Calculated properties

## cubic CuSe2, r2SCAN structure
r²SCAN + SOC + Boltzmann transport with a constant relaxation time results
remark: the same calculation in r2SCAN missed its lab check on Hall coefficients for a constant mean free path
low-field ordinary Hall constant at 295 K (positive if hole-like): 3.43 ×10⁻¹⁰ m³/C

## strontium nickel phosphide SrNi2P2 [I4/mmm], r2SCAN structure
PBEsol + Boltzmann transport with a constant mean free path results
remark: the same calculation in r2SCAN missed its lab check; a component's sign depends on the scattering that is assumed; so anisotropic that a polycrystal's value can lie far from the mean
ordinary R_H (B ∥ a, B → 0, 295 K): -0.250 ×10⁻¹⁰ m³/C
normal Hall coefficient at 295 K in a weak magnetic field parallel to c (negative for n-type conduction): 0.438 ×10⁻¹⁰ m³/C
direction-averaged initial slope dρ_H/dB of the ordinary Hall resistivity at 295 K (negative if electron-like): -0.021 ×10⁻¹⁰ m³/C